DFT results

[DFT (r2SCAN)] YC2 (C2/m), neutral vacant C site (next to 1 C), 24-atom supercell: average nearest-neighbor outward relaxation at the defect site = -0.287 Å, displacement d_max of the most displaced host atom = 0.319 Å